DFT results

Sn<sub>2</sub>YBa<sub>2</sub>F<sub>11</sub> in #145 | r2SCAN meta-GGA | E<sub>form</sub>: -3.55 eV per atom
Y2Rh4GaSi3 in P-4m2 | r2SCAN meta-GGA | E<sub>form</sub>: -1.08 eV per atom
Au4GaSn in C2/m | r2SCAN meta-GGA | E<sub>form</sub>: -0.05 eV per atom
AlGa<sub>2</sub>Ir in #63 | r2SCAN meta-GGA | E<sub>form</sub>: -0.47 eV per atom